Calculated properties

1. gaseous TiCl, name: titanium monochloride: ωB97M-V without VV10//ωB97X-D3(BJ) μ 4.26 D
2. scission by HF(aq) with H3PO4(aq) of the Si–N bond in the SiF3-N(SiH3)2 cluster model of SiN_x, with 3 extra water molecules treated explicitly, 1 mol L⁻¹ preassembled etchant, via an associative pathway: LC-ωPBE-D3(BJ)/SMD//B3LYP-D4 (remark: this method missed its lab check) free energy of adduct intermediate IM3 with respect to the isolated reactants at 25 °C -21.4 kJ mol⁻¹, fourth transition-state free energy with respect to infinitely separated reactants (silicon–nitrogen bond cleavage, 25 °C) -7.0 kJ mol⁻¹, G_rel of the product complex (25 °C, reference: infinitely separated reactants) -35.3 kJ mol⁻¹
3. the gas-phase dissociation HNO⁺ → NO⁺ + H: ωB97M-V//ωB97X-D3(BJ) (remark: not checked against measurements) E_diss at 0 K 1.22 eV
4. gaseous Si(CH2Ph)Cl3, name: (benzyl)trichlorosilane: ωB97M-V//ωB97X-D3(BJ) C 2p weight in the hole orbital created by vertical ionization 92 %, r_rms (ionized orbital, vertical ionization) 2.1 angstrom